Computed values

r2SCAN gives the (010) facet of orthorhombic Ti2N2S [No. 36] (11.8 Å thick film) an EA of 4.0 eV.